Calculated properties

| Formula | Case | Functional | Remark | Dissociation energy at 0 K [eV] |
|---|---|---|---|---|
| H atom loss from gas-phase TeHBr⁻ to give TeBr⁻ | - | ωB97M-V//ωB97X-D3(BJ) | not checked against measurements | 2.04 |
| gas-phase dissociation GaCl3(SMe2)⁺ (in loosely held pieces) → GaCl3 + Me2S⁺ | - | ωB97M-V//ωB97X-D3(BJ) | not checked against measurements | 0.39 |
| gas-phase dissociation SnCl2(NEt2)⁺ (in loosely held pieces) → SnCl2⁺ + NEt2 | - | ωB97M-V//ωB97X-D3(BJ) | not checked against measurements | 4.99 |
| the gas-phase dissociation CHFCl2⁺ → CHFCl⁺ + Cl | - | ωB97M-V//ωB97X-D3(BJ) | not checked against measurements | 0.53 |
| the gas-phase dissociation Pd(allyl)H⁻ → Pd(allyl) + H⁻ | - | ωB97M-V//ωB97X-D3(BJ) | not checked against measurements | 2.80 |
| gas-phase dissociation Ga(O2CH)3⁺ (rearranged) → Ga(O2CH)2⁺ + O2CH | - | ωB97M-V//ωB97X-D3(BJ) | not checked against measurements | 1.46 |
| gas-phase dissociation Ir(Me-amd)(C2H4)2⁻ → Ir(C2H4)2⁻ + Me-amd | Me-amd: N,N'-dimethylacetamidinato | ωB97M-V//ωB97X-D3(BJ) | not checked against measurements | 2.74 |
| Zn + F⁻ dissociation channel of gas-phase ZnF⁻ | - | ωB97M-V//ωB97X-D3(BJ) | not checked against measurements | 1.52 |
| gas-phase dissociation InH2(NHMe)⁻ → InH(NHMe) + H⁻ | - | ωB97M-V//ωB97X-D3(BJ) | not checked against measurements | 2.66 |
| unimolecular decomposition of isolated IrS⁺ to Ir and S⁺ | - | ωB97M-V//ωB97X-D3(BJ) | not checked against measurements; includes a large, rough spin-orbit shift | 5.67 |
| gas-phase reaction CF₃SO₃H⁻ (weakly bound complex) → CF₃SO₃ + H⁻ | parent molecule: trifluoromethanesulfonic acid | ωB97M-V//ωB97X-D3(BJ) | not checked against measurements | 5.62 |
| the gas-phase dissociation BH(NH3)⁺ → B(NH3) + H⁺ | - | ωB97M-V//ωB97X-D3(BJ) | not checked against measurements | 10.88 |
| dissociation of gaseous AsCl₂(SH)⁺ into AsCl(SH) and Cl⁺ | - | ωB97M-V//ωB97X-D3(BJ) | not checked against measurements | 6.41 |
| the gas-phase dissociation 2-C4F6⁻ → CF3CCCF2⁻ + F | parent molecule: hexafluoro-2-butyne | ωB97M-V//ωB97X-D3(BJ) | not checked against measurements | 3.57 |
| gas-phase dissociation SnMe3(CH2SiMe3)⁺ → SnMe3⁺ + CH2SiMe3 | - | ωB97M-V//ωB97X-D3(BJ) | not checked against measurements | 1.07 |
| gas-phase dissociation MoOCl(OMe)⁻ → MoO(OMe)⁻ + Cl | - | ωB97M-V//ωB97X-D3(BJ) | not checked against measurements | 4.89 |
| the gas-phase dissociation GaMe2(tBu)⁺ → GaMe2⁺ + tBu | - | ωB97M-V//ωB97X-D3(BJ) | not checked against measurements | 1.11 |
| gas-phase dissociation MoO2(Me-amd)⁺ → MoO(Me-amd)⁺ + O | Me-amd: N,N'-dimethylacetamidinato | ωB97M-V//ωB97X-D3(BJ) | not checked against measurements | 5.58 |
| the gas-phase dissociation OiPr⁺ (rearranged) → Me2CO⁺ + H | parent molecule: isopropoxyl radical | ωB97M-V//ωB97X-D3(BJ) | not checked against measurements | 4.44 |
| the gas-phase dissociation Rh(hfac)(cod)⁻ → Rh(cod) + hfac⁻ | cod: 1,5-cyclooctadiene, hfac: hexafluoroacetylacetonato | ωB97M-V//ωB97X-D3(BJ) | not checked against measurements | 2.12 |
| Br atom loss from gas-phase SeHBr⁻ to give SeH⁻ | - | ωB97M-V//ωB97X-D3(BJ) | not checked against measurements | 1.75 |
| the gas-phase dissociation SnH3(NCO)⁻ → SnH3 + NCO⁻ | - | ωB97M-V//ωB97X-D3(BJ) | not checked against measurements | 0.91 |
| gas-phase dissociation BMe2(iPr)⁺ → BMe(iPr)⁺ + CH3 | - | ωB97M-V//ωB97X-D3(BJ) | not checked against measurements | 1.30 |
| gas-phase bond cleavage in IrOCl₃⁻ yielding IrOCl₂ + Cl⁻ | - | ωB97M-V//ωB97X-D3(BJ) | not checked against measurements; a ground state's spin is unsure | 2.28 |